Calculated properties

Within optB88-vdW, CuMoO$_4$ (copper molybdate) in Cmcm (uniaxial strain ε = +1.6% along [100]) is found to have a maximum spin magnetic moment on a single atom of 0.585 Bohr magnetons.

Cu$_2$CaGeTe$_4$ in Ama2 was studied in HSE, where its computed E$_{gap}$ equals 0.00 eV.

TaW3S4Se4 in Imm2 was studied in r²SCAN+D3(BJ), where its heat of formation equals -0.87 eV per atom.

Within GGA-PBEsol, TiFe$_2$In in P4/mmm is found to have a lattice parameter along the a axis of 4.151 Å, a lattice constant c of 3.133 Å, a density ρ of 8.441 g/cm³ and a mean NN distance of 2.600 Å.